Computed values

SnPb (P4/mmm, no. 123) was studied in LAK, where its B_0 equals 34 GPa.